DFT results

Within HSE06, the (Sc_Hf + H_i) complex in ordered Hf0.5Zr0.5O2 in Pc, monoclinic (polar orthorhombic phase, Hf and Zr in alternate (001) planes, charge -1, spin 1/2, about C1 symmetry, nucleus: Zr with 7 O at 2.05 to 2.25 Å, 3.54 Å from the atom with the most spin) (remark: hardly checked against measurements for such a metal; this charge is never the stable one; much of the isotropic part may be the PAW potential's error; the isotropic part is numerically unsure by about 3 MHz; the orbital term is left out, and may be large; the isotropic part lacks core polarization) is found to have a principal ⁹¹Zr hyperfine value (smallest in size) of -11.5 MHz, a principal ⁹¹Zr hyperfine value (middle in size) of -13.5 MHz and a principal ⁹¹Zr hyperfine value (largest in size) of -15.1 MHz. Cl on O's site next to N on O's site in monoclinic ZrO2 in P21/c (charge +3, spin 1/2, on the O site with 3 Zr at a mean 2.09 Å and the O site with 3 Zr at a mean 2.09 Å, about C1 symmetry, nucleus: Zr with 6 O at 2.07 to 2.34 Å and 1 N at 2.26 Å, 2.26 Å from the atom with the most spin) was studied in HSE06 (remark: the isotropic part is numerically unsure by about 3 MHz; the isotropic part lacks core polarization), where its principal ⁹¹Zr hyperfine value (smallest in size) equals 4.93 MHz, its principal ⁹¹Zr hyperfine value (middle in size) equals 6.59 MHz and its principal ⁹¹Zr hyperfine value (largest in size) equals 8.15 MHz.